DFT results

an optimally tuned hybrid (PBE-based) run on K2NiF4-type dicalcium silicate [I4/mmm] finished: computed excess of the least direct gap over the band gap, by the optimally tuned hybrid = 0.83 eV, tuned share of exact exchange at short range = 30.7 %, spread of the Wannier function that it's tuned on = 1.03 Å²
r2SCAN run on Sc₆Mg₅Sn [Cmmm] finished: volume = 23 Å³/atom
RPBE run on Sm₂Cd₇(0001) [P-3m1] (remark: on (0001), C next to Cd, O to Sm) finished: barrier to splitting gaseous CO2 in RPBE = 1.144 eV, transition-state energy for splitting CO2 in RPBE = 1.14 eV
r²SCAN+rVV10 run on Cu₂GeTe₂S(100) [Cmc2₁] finished: ionization energy = 4.7 eV